First-principles data

SevenNet-0 (machine-learned potential) predicts that V12AlGaN2 (space group R-3) has an elastic tensor component C11 of 222.5 GPa, an elastic tensor component C12 of 168.6 GPa, an elastic tensor component C13 of 123.3 GPa, an elastic tensor component C33 of 245.2 GPa, an elastic tensor component C44 of -20.93 GPa and a maximum zone-centre phonon frequency ω_max of the modelled cell of 520.4 cm⁻¹. rigid-ion Morse (force field) predicts that Sc₂Zn₂O₅ (space group P3̄m1) has an elastic tensor component C11 of 180.9 GPa, an elastic tensor component C12 of 231.4 GPa, an elastic tensor component C13 of 33.36 GPa, an elastic tensor component C33 of 96.63 GPa and an elastic tensor component C44 of 18.87 GPa. r2SCAN gives Zr₄CuGa (space group P4/mcc) an elastic tensor component C11 of 146.6 GPa, an elastic tensor component C12 of 101.4 GPa, an elastic tensor component C13 of 99.95 GPa, an elastic tensor component C33 of 100.0 GPa and an elastic tensor component C44 of 31.74 GPa. SevenNet-0 (machine-learned potential) predicts that NiBi₄ (space group P4/nbm) has an elastic tensor component C11 of 84.18 GPa, an elastic tensor component C12 of 34.87 GPa, an elastic tensor component C13 of 15.94 GPa, an elastic tensor component C33 of 51.80 GPa and an elastic tensor component C44 of -0.05 GPa.